Computed values

PbSnO$_3$ in Amm2, no. 38, +2.25% biaxial strain in the (010) plane, other dimensions held / DFT-PBE (remark: without LO-TO splitting) / top zone-centre optical mode 556 cm-1
Sn$_3$GeSi$_2$ in Imm2, no. 44 / PET-MAD-S 1.6 (machine-learned potential) / formation enthalpy 0.13 eV atom⁻¹
LiBiSe$_3$ in R$\bar{3}$c, no. 167 / DFT-PBEsol / formation enthalpy -0.24 eV atom⁻¹
PdPtNi$_6$ in Pmm2, no. 25, spins ferromagnetic / DFT (LDA) / N(E) within ~0.2 eV of E$_F$ 1.843 states/eV per atom / spin polarization P close to the Fermi level -76.93 % / maximum site-projected spin moment 0.713 Bohr magnetons